Calculated properties

LaCsTe2 (R3m), As_Te center (site 1 of 2), 1 in every 14 substituted
functional: r2SCAN+D4
substitution energy E_sub: 2.41 eV

Sc4Pt3Ag (R-3m), Ta substituting for Sc (8-fold site), 1 in 16
functional: r²SCAN
substitution energy E_sub: 1.84 eV